{"formula": "Ge1 N2 O1 Si1", "sg": "Cm", "xc": "HSE06@PBE", "calculated direct band gap [eV]": 5.336}
{"formula": "I1 La1 S4 Sc2", "sg": "P4/mmm", "case": "-3% uniaxial strain along [100]", "xc": "HSE03", "calculated direct band gap [eV]": 1.337}
{"formula": "ordered MoS0.5Te1.5", "sg": "P3m1", "case": "-1% biaxial strain in the (0001) plane", "xc": "DFT (LDA)", "calculated direct band gap [eV]": 0.625}
{"formula": "Ge3 S2 Se2 Sn1", "sg": "Pm", "xc": "optB88-vdW", "calculated direct band gap [eV]": 1.150}